We ran B1WC on LaLuCl2Br4 (space group C2) (remark: doubtful: the step to a band edge, which was taken from another method's bands, may not hold here) and found that its theoretical direct band gap is 5.468 eV.
When AgGaHg2S4 (space group I-42m) is calculated with N12-SX, the theoretical direct band gap is 1.156 eV.